Crystal & Symmetry & System & measured & Theory & Remark & Conduction band minimum below the vacuum level [eV] \\
\hline
orthorhombic ordered Ge$_{0.5}$Si$_{0.5}$O$_{2}$(110) slab & C222$_{1}$ & thickness t = 10.0 Å & - & PBE & - & 4.26 \\
BiVC2 & P63mc & sheet, 1 layer & - & PBE+D3(BJ) & doubtful & 5.12 \\
trigonal Rb$_{2}$SnF$_{6}$(10$\bar{1}$0) slab & P$\bar{3}$m1 & thickness t = 10.7 Å & - & RPBE & - & 1.82 \\
monoclinic ordered InTe$_{0.25}$Se$_{0.25}$S$_{0.5}$ & Pm & sheet, 1L nanosheet & - & rev-vdW-DF2 & doubtful & 4.51 \\
LaY3O6 & Cm & (010) surface, 3.7 Å film & - & PBE & - & 1.83 \\
orthorhombic TlPbI$_{3}$(110) slab & Cmcm & thickness t = 17.5 Å & - & r²SCAN & - & 3.50 \\
PtZrSnSe$_{6}$ & - & sheet & - & PBEsol & - & 4.99 \\
rhombohedral WSTe & R3m & sheet, number of layers: 2 & - & PBE0@PBE & doubtful & 5.09 \\
orthorhombic SnO & Pnma & sheet, number of layers: 4 & SnO (P4/nmm): electron affinity = 3.8 eV (printed film about 4 nm thick, UPS) & optB88-vdW & - & 3.26 \\
Si3H & - & neutral H vacancy in a sheet, 32-atom cell & - & vdW-DF2 & doubtful & 4.52 \\
trigonal MgSn$_{2}$Br$_{6}$(10$\bar{1}$0) slab & P$\bar{3}$1m & thickness t = 6.2 Å & - & PBEsol & - & 3.74 \\
high-temperature clinoenstatite (MgSiO$_{3}$) & C2/c & (001) surface, thickness t = 7.4 Å & - & PBEsol & - & 2.84 \\